First-principles data

With optB88-vdW//rev-vdW-DF2, we obtain for CH3NC(C)O* → CH3NCO* + C* on Ru(10-11) (remark: not checked against measurements) a reaction energy with each species adsorbed separately of -0.62 eV.

Calculations on the reaction CF4* → CF3* + F* on Mo(110) with optB88-vdW//rev-vdW-DF2 (remark: not checked against measurements) yield a reaction energy with each species adsorbed separately of -1.93 eV.